First-principles data

## MgGeP2 [I-42d], +2% biaxial strain in the (100) plane, other dimensions held
DFT (PBEsol) results
lowest ω_opt(Γ) (< 0 if imaginary): 105.0 cm^-1

## GaAlPBi [Pmm2], keeping the GaAlPSb lattice
r2SCAN+SOC results
calculated E_g: 0.00 eV

## CaYTiPt2 [I-4m2], keeping the CaScTiPt2 lattice
rVV10 results
DOS within ~0.2 eV of E_F: 0.789 states/eV per atom

## CaLa2SnO [P4/mmm]
SevenNet-l3i5 (machine-learned potential) results
remark: without LO-TO splitting
highest Γ-point phonon frequency: 257 cm^-1

## CsTcF6 [Fm-3m]
r2SCAN meta-GGA results
remark: without LO-TO splitting
highest Γ-point phonon frequency: 667 cm^-1

## LaZrN2 [R-3m]
DFT (PBEsol) results
bulk modulus B_0: 194 GPa

## CuO (cupric oxide) [F-43m], +2.4% [110] uniaxial strain
DFT-LDA results
DOS within ~0.2 eV of E_F: 1.115 states/eV per atom
mean Fermi speed: 2.895 10⁵ m/s
elastic strain energy: 0.955 meV atom⁻¹
uniaxial stress (tension positive): 1.333 GPa

## Na3TaS2Se2 [Fmm2]
DFT (PBEsol) results
lowest ω_opt(Γ) (< 0 if imaginary): 60.36 cm^-1
orientationally averaged electronic relative permittivity ε_r,∞: 5.402
isotropically averaged refractive index n(λ → ∞): 2.324

## Mg2ScSn [P4/mmm]
PET-OMat-S (machine-learned potential) results
lowest ω_opt(Γ) (< 0 if imaginary): 142.1 cm^-1

## LaMgZn2 [Amm2]
DFT (PBEsol) results
bulk modulus B_0: 44 GPa

## ErPdCu4 [F-43m]
DFT (PBEsol) results
density: 10.43 g cm⁻³
mean nearest-neighbour (NN) spacing: 2.589 Å
unit-cell parameter a: 6.953 Å
avg. NN distance at the Pd site (16 neighbors): 2.913 Å

## BaCaAg4S4 [C2/m]
r2SCAN+D3(BJ) results
directionally averaged hole effective mass (harmonic mean): 0.521 m_e

## Co2N (dicobalt nitride) [Pnnm], +3.6% shear deformation between [010] and [100]
HLE17 results
DOS within ~0.2 eV of E_F: 0.785 states/eV per atom

## AuGaO2 [R-3m], pressure: 15 GPa
DFT-LDA results
remark: doubtful: the gap is so narrow that the bands may be crossed or inverted
calculated E_g: 0.06 eV

## AgCuZnGeTe4 [I-4], +0.75% biaxial strain in the (001) plane
HSE06 hybrid DFT results
average volume per atom: 29.3 Å³ per atom

## HfTiMnAu [P4mm]
r2SCAN meta-GGA results
lowest ω_opt(Γ) (< 0 if imaginary): 79.90 cm^-1

## MgBe2HgTe4 [P-42m]
HSE06 hybrid DFT results
bulk modulus B_0: 48 GPa

## Al2CN2O2 [P63/mmc]
HSE06+BSE results
ground-state direct-exciton binding energy: 1.614 eV
index of refraction n at a wavelength of 589 nm accounting for electron-hole attraction: 1.859

## DyRuSi3 [I4mm]
r2SCAN meta-GGA results
formation enthalpy: -0.67 eV per atom

## La2CuNiSb2 [P-6m2]
HSE06 hybrid DFT results
remark: doubtful: it includes the strain energy of another functional's geometry
formation enthalpy: -1.00 eV per atom

## AcCuF6 [C2/m], pressure: 5 GPa
DFT (PBEsol) results
total magnetic moment per atom: 0.00 μ_B/atom

## Na2GeBr4 [Cmmm], keeping the Na2SnBr4 lattice
DFT (PBEsol) results
calculated minimum direct band gap: 2.917 eV

## Pd2AuIn4 [C2/m]
HISS results
average volume per atom: 21.5 Å³ per atom

## ordered Sn0.25Si0.25Ge0.5 [P3m1], pressure: 1.5 GPa
HSE06 hybrid DFT results
DOS within ~0.2 eV of E_F: 0.012 states/eV per atom

## MgCu [P4/mmm]
DFT (PBEsol) results
DOS within ~0.4 eV of E_F: 0.294 states/eV per atom
orientationally averaged unscreened plasma frequency: 8.552 eV
in-plane Drude plasma frequency: 8.551 eV
intraband plasma frequency ω_p (E ∥ c): 8.554 eV
directionally averaged resistivity–mean free path product: 8.217 10⁻¹⁶ Ω m²
basal-plane resistivity scaling figure of merit (ρ_0λ): 8.199 10⁻¹⁶ Ω m²

## PtNiCuAl3 [P3m1]
HSE06 hybrid DFT results
calculated E_g: 0.00 eV

## CsRb2BiF6 [R3], +1% equibiaxial strain in (0001)
PET-MAD-S 1.6 (machine-learned potential) results
average volume per atom: 23.4 Å³ per atom

## CaSiN2 (calcium silicon nitride) [I-42d]
MS0 results
electron effective mass m*: 1.29 m_e

## HgPbCl6 [R-3], on the lattice of HgSnCl6
DFT (PBEsol) results
calculated E_g: 0.67 eV

## CoAuIn3 [P3m1], pressure: 9 GPa
v2-sregTM results
DOS within ~0.2 eV of E_F: 0.324 states/eV per atom

## K4IBrCl2F4 [Amm2]
HSE06 hybrid DFT results
calculated E_g: 3.37 eV

## MoGeC2 [P3m1], keeping the MoSiC2 lattice
vdW-DF-C09 results
DOS within ~0.2 eV of E_F: 0.389 states/eV per atom